DFT results

| formula | space group | case | method | adsorption energy of O by HSE06 [eV] |
|---|---|---|---|---|
| W₂N₃ (ditungsten trinitride) | Cm | (111) surface plane | the study of adsorption in HSE06 (starting from r²SCAN's structures) | -1.055 |